First-principles data

- amorphous 5:1:6 indium-gallium-zinc oxide, In atom (bonded to 5 O; 3.27 Å from the defect) at interstitial H (charge -1; as H on metal; nearest metals Zn at 1.6 Å, In at 2.0 Å, In at 3.3 Å, In at 3.3 Å and Zn at 3.4 Å): HSE06 on r2SCAN geometries (remark: such values missed their lab check, which had only other elements; a learned potential made the glass; usually not the lowest form at this charge) quadrupole coupling C_Q of ¹¹⁵In -216 MHz
- sinoite (Si₂N₂O), Cl in an interstitial position (Clᵢ), in the lowest form on its migration path: DFT-PBEsol (remark: not checked against measurements) relaxation volume (charge +1, Fermi level at the valence band top) 5.2 Å³, relaxation volume (charge +1, Fermi level at the conduction band bottom) 15.6 Å³
- clean β-Ga₂O₃(010) surface, C atom (bonded to H and 2 C; one of 3 alike) of intact adsorbed pyridine, coverage 0.73 per nm²: HSE06 ΔSCF on r2SCAN+rVV10 geometries (remark: its lab check passed, but had no case like this; the surface is metastable, as it has a lower form) core-level C 1s binding energy (from the vacuum level of the adsorbate-free surface, calibrated to one measured line) 291.63 eV
- m-ZrO₂, Ag at the Zr position (AgZr), charge -2, spin 1/2, about C1 symmetry, nucleus: Zr with 7 O at 1.97 to 2.28 Å, 3.84 Å from the atom with the most spin: r2SCAN on HSE06 geometries net spin on the atom (in its Voronoi cell) 0.009 electrons
- interstitial carbon close to the interface of nitridated SiO₂ on the polar faces of 4H-SiC, 5.6 Å into the amorphous SiO2 from interface 2, the C face, (000-1), of 4H-SiC against nitrided SiO2, bonded to 2 O + 1 Si at charge +2, bonded to 1 O + 2 Si at charge -2, Fermi level at the VBM of 4H-SiC, against graphite: DFT-r2SCAN (remark: one site in one model; includes a wider rearrangement of the stack; not checked against measurements) formation energy (charge 0) 4.31 eV
- GaN, Cd at the Ga position complexed with Mg at the Ga position (CdGa–MgGa), charge -1, spin 1/2, about Cs symmetry, nucleus: Ga with 4 N at 1.93 to 1.96 Å, 5.12 Å from the atom with the most spin, mean of 2 alike: DFT-HSE06 quadrupole coupling eQVzz/h of ⁶⁹Ga 4.64 MHz, field-gradient asymmetry η 0.86, net spin on the atom (in its Voronoi cell) 0.002 electrons, net p spin on the atom (in its PAW sphere) 0.001 electrons, net d spin on the atom (in its PAW sphere) 0.002 electrons
- germanium-silicon bond oxidation by an aqueous etchant of H₂O₂ plus HCl in the GeH(OH)₂-SiH₃ cluster used to model SiGe, 3 further explicit waters, etchant at 1 mol/L, its parts already together, multistep oxidation: ωB97M-V/SMD//B3LYP-D4 (remark: this method missed its lab check) electronic energy of the fourth transition state relative to the separated reactants (Ge-O forms, O-O breaks and 2 H transfers) -4.1 kJ/mol, electronic energy of the product complex relative to the separated reactants -512.4 kJ/mol
- a-GaZnO (Ga:Zn = 1:1), Zn atom (bonded to 4 O at 1.89 to 2.22 Å), defect-free, quenched sample 7: LAK on r2SCAN geometries (remark: such values missed their lab check; a learned potential made the glass) quadrupole coupling C_Q of ⁶⁷Zn 46.6 MHz
- *HCOO → *CO₂ + *H over Rh(100): r2SCAN+rVV10//rev-vdW-DF2 (remark: the same calculation in rev-vdW-DF2 missed its lab check) activation barrier from the adsorbed reactant 0.46 eV
- the aqueous half-reaction [VOCl2(OH)(H2O)]⁻ + H2O + H⁺ + e⁻ ⇌ [VCl2(OH)2(H2O)2]⁻: PBE0-D3(BJ)/SMD//B3LYP-D4 with 12 explicit outer waters (remark: the method's mean absolute error on like measurements is 0.19 V) standard reduction potential vs SHE 0.47 V
- sodium and yttrium co-doped ZnO, hexagonal BN-like polymorph with planarity enforced, 8.33% and 8.33% of cation sites respectively, stress-free, one quasi-random Zn40Na4Y4O48 cell: r2SCAN+rVV10 (remark: not checked against measurements) lattice constant a 3.478 Å, lattice constant c 4.518 Å
- NH₂ on clean tetragonal SrTiO₃(001) with an outermost TiO₂ layer, coverage 0.83 per nm², intact: rev-vdW-DF2//r2SCAN+rVV10 (remark: not checked against measurements; the real surface's reconstruction is left out) adsorption energy (negative if bound) -1.23 eV